Computed values

Crystal, Symmetry, Method, Calculated band gap [eV]
rhombohedral Br4InLa, R-3m, hybrid DFT (HSE06), 3.60